Simulation summary

AlWO2Cl4 (C2/m)
functional: DFT-r2SCAN
rigidity modulus: 24 GPa
modulus of elasticity in tension: 59 GPa

Mo3Sn2Ti (P4/mbm)
functional: DFT-r2SCAN
formation enthalpy: 0.02 eV/atom

BCoNi (P4/mbm)
functional: DFT-r2SCAN
rigidity modulus: 123.9 GPa
modulus of elasticity in tension: 323 GPa

ScZr2NbFe8 (P-4m2), (102) surface
functional: r²SCAN+rVV10
specific surface energy: 2.72 J/m^2